Calculations on SnAg2 in I4/mmm with DFT-r2SCAN yield a cell volume per atom of 19.9 A^3/atom.
With DFT-r2SCAN, we obtain for GaCu2BSe4 in Ama2 a cell volume per atom of 19.4 A^3/atom.
With r2SCAN+rVV10, we obtain for FeCrNa6Si2C2O14 in Pm (remark: not the ground state) a cell volume per atom of 11.3 A^3/atom.
With MACE-MPA-0 (machine-learned potential), we obtain for Al2Pt5Mg in I4/mmm a cell volume per atom of 15.1 A^3/atom.
Calculations on SnAg4Au in Pm with DFT-HSE06 yield a cell volume per atom of 18.7 A^3/atom.
With DFT-r2SCAN, we obtain for Sn2VBaF8 in P-1 a cell volume per atom of 16.3 A^3/atom.
Calculations on Ga2In2BNP4 in Cm with DFT-PBEsol yield a cell volume per atom of 18.0 A^3/atom.
Calculations on Mo2As2P in Cm with DFT-HSE06 yield a cell volume per atom of 16.4 A^3/atom.